- GaV [#123]: r2SCAN meta-GGA shear modulus 68 GPa, modulus of elasticity in tension 172 GPa
- Y3Al [Pm-3m], (100) surface: r2SCAN meta-GGA (remark: on the Y side of (100), next to Y) r2SCAN NH₃* dissociation barrier 0.52 eV, r2SCAN energy of NH₃ fragments coadsorbed on neighboring sites -2.92 eV, transition-state (TS) energy for NH₃ splitting at the r2SCAN level -0.414 eV
- GaInMgO₄ [#91]: HSE06 hybrid DFT volume 11.2 Å³/atom
- chalcopyrite-type CuN₂P: B3LYP heat of formation -0.14 eV per atom
- SbAsTe3 [C2/m]: HSE06 hybrid DFT calculated Eg 0.49 eV
- Ga₂O₅Sr₂ [#61], nitrogen interstitial: r²SCAN, against HSE06's band edges donor ionisation energy (EC − ED) 2.57 eV, acceptor level above the VBM 3.01 eV, depth ΔE of the deepest defect level from the closer of Ec and Ev 2.25 eV
- B₆TaZr₂ [#191], (101̄0) face: r2SCAN meta-GGA vacuum work function 4.20 eV
- InRbTe₂ [#140]: r²SCAN+rVV10 E_form of the lowest-energy stoichiometric antisite pair 3.21 eV
- O₇Rb₂Te₃ [#2]: r2SCAN meta-GGA net spin moment 0.00 Bohr magnetons per atom
- delta-Pd2Al3 [P-3m1], interstitial H: r2SCAN meta-GGA single-atom hydrogen binding energy in the host -0.71 eV, partial atomic volume of a single added H atom 2.6 Å³, net cell magnetic moment change ΔM for one added H atom 0.00 μB
- Al₂GeSe [#122]: HSE06 hybrid DFT hole Fermi surface complexity factor (HSE06) 6.3, smallest principal hole effective mass (HSE06) 0.57 mₑ, HSE06 hole effective mass along the heaviest direction 0.82 mₑ, min[E_VB1(k) − E_VB2(k)] for the top two valence bands near the VBM (HSE06) 0.02 eV, assured Nv*K* for holes (HSE06) 1.9, assured hole DOS mass mdh calculated with the HSE06 hybrid functional 1.54 mₑ
- F₈HfHgLi₂ [#82]: r2SCAN meta-GGA incompressibility 85 GPa
- half-Heusler BiCuMg: r2SCAN meta-GGA density ρ 7.66 g/cm³, E_coh 2.78 eV per atom, DOS at EF 0.15 per eV per atom
- B₂MgO₅Zn [#2], (101̄) face: r2SCAN meta-GGA surface energy σ 0.69 J m-2
- GaN₄Ti₈ [#87]: r2SCAN meta-GGA volume 12.5 Å³/atom
- GdIn₃ [#221]: r2SCAN meta-GGA maximum on-site magnetic moment 7.22 μB, μ_0M_s 0.00 T, magnitude of the spin polarization at the Fermi level 0.00 %
- Cu₄Sm₃Sn₄ [#71]: r2SCAN meta-GGA shear modulus 55 GPa, modulus of elasticity in tension 136 GPa
- BCu₁₆In₇O₃₂ [#5]: r²SCAN+U incompressibility 158 GPa
- ReSeTe [#216], (311) face: r2SCAN meta-GGA (remark: may be polar) surface energy σ 0.74 J m-2
- Sr2BeP2 [Cmc21]: HSE06 hybrid DFT net spin moment 0.00 Bohr magnetons per atom
- Cu₂MgY₂ [#127]: RPBE adsorption energy of atomic hydrogen at the GGA-RPBE level -0.812 eV, energy of adsorption of CO (GGA-RPBE) -2.67 eV, ΔE_H* − ΔE_CO* from RPBE 1.86 eV
- Au₆CdIn [#38], (100) face, slab: large: the study of adsorption in BEEF-vdW (on RPBE's structures) BEEF-vdW ensemble uncertainty in the H adsorption energy 0.15 eV, BEEF-vdW ensemble uncertainty in the O adsorption energy 0.28 eV, BEEF-vdW ensemble standard deviation of E_ads(H) − E_ads(O) 0.25 eV
- BiO(CH4N2)(CH4PO3N2)(CH5PO3N2)2(OH)2 [P1]: HSE06+D3 calculated Eg 3.77 eV
- MgSc₂Te₄ [#166]: r²SCAN+rVV10 calculated Eg 1.20 eV
- BeS₄Zn₃ [#121], neutral sulfur vacancy, under sulfur-rich conditions: r2SCAN meta-GGA formation energy 3.83 eV
- BiN₉ [#148]: r²SCAN+rVV10 incompressibility 25 GPa
- BaGa2SiSe6 [P1]: r2SCAN meta-GGA clamped-ion permittivity ε∞ computed with the r2SCAN functional 6.05
- Al₂S₂Se₂Zn [#5]: r2SCAN meta-GGA incompressibility 48 GPa
- C₃Hf₂Zr [#164], (101̄2) face, slab: large: r2SCAN meta-GGA r2SCAN Ead(OH) -0.26 eV
- OTi₆ [#162]: r²SCAN+rVV10 density ρ 4.76 g/cm³, energy above the convex hull of competing phases 12 meV/atom, E_coh 5.51 eV per atom, DOS at EF 0.61 per eV per atom
- Ge₄W₃Y₂ [#62]: r2SCAN meta-GGA volume 17.6 Å³/atom
- Mg2ZrRh3 [P-3m1]: r2SCAN meta-GGA density ρ 7.90 g/cm³, energy above the convex hull of competing phases -2 meV/atom, E_coh 5.00 eV per atom, DOS at EF 0.30 per eV per atom